First-principles data

According to PET-OMat-S (machine-learned potential), Ti<sub>2</sub>TaNi<sub>2</sub>Al<sub>11</sub> (P4mm, tetragonal) (+3% isotropic strain within the (100) plane) has a V/N of 15.6 A^3/atom.

At the HSE06@PBE level, Bi4PO4Cl (C2/m) (-3% biaxial strain in the (001) plane) shows a calculated minimum direct band gap of 0.815 eV.

At the PBE+D3(BJ) level, ScBN<sub>2</sub> (R3, rhombohedral) shows a density ρ of 2.984 g/cm³, a mean nearest-neighbour distance of 1.612 Å, a length of lattice vector a of 4.963 Å, a lattice parameter c of 19.67 Å and a ⟨d⟩ from the Sc site to its 3 NNs of 2.044 Å.

At the DFT (PBEsol) level, cesium sodium yttrium chloride (Cs<sub>2</sub>NaYCl<sub>6</sub>) (Fm-3m, cubic) shows an average electron effective mass of 1.34 m₀.

According to DFT (PBE), InGaAlAs<sub>3</sub> (P3m1, trigonal) (-0.75% strain applied along the [11-20] axis) has a V/N of 25.5 A^3/atom.

According to DFT (PBE), Ta<sub>3</sub>S<sub>4</sub> (C2/m, monoclinic) has a V/N of 17.5 A^3/atom.

According to hybrid DFT (HSE06), lanthanum zirconate (La<sub>2</sub>Zr<sub>2</sub>O<sub>7</sub>) (Fd-3m, cubic) (ε = +4.5% along [001], all other strain components zero) has a calculated minimum direct band gap of 5.489 eV.

According to PET-MAD-S 1.6 (machine-learned potential), SnSi<sub>2</sub> (I-4m2, tetragonal) (-0.8% isotropic strain within the (110) plane) (remark: without LO-TO splitting) has an ω<sub>max</sub>(Γ) of 447 cm⁻¹.

According to DFT (r2SCAN), ferrite (iron) has a D(E) averaged from about 0.2 eV below to about 0.2 eV above E<sub>F</sub> of 0.750 states/eV per atom, an average Fermi velocity of 4.435 10⁵ m/s, a spin polarisation of the electronic states near the Fermi level of -67.44 %, a largest local magnetic moment (spin contribution) of 2.711 Bohr magnetons, a ħω_p (directional average) of 6.953 eV and a mean ρ<sub>0</sub> × λ over crystal directions of 6.592 10⁻¹⁶ Ω m². When it is measured, the ordered moment is 2.175 μB (α, for Fe, 300 K, spin moment) and the plasma energy is 4.1 eV.

At the PBE+D3(BJ) level, 1T-SnSSe (+1.2% isotropic strain within the (0001) plane) shows an out-of-plane strain normal to (0001) of -1.283 %.

At the DFT (PBE) level, In<sub>3</sub>Ga<sub>3</sub>As<sub>5</sub>Sb (Cm, monoclinic) (+1.5% strain applied along the [010] axis) shows a V/N of 27.8 A^3/atom.

According to WC, CdPbS2 (P4/mmm) (on the lattice of MgPbS2) has a calculated electronic band gap of 0.00 eV.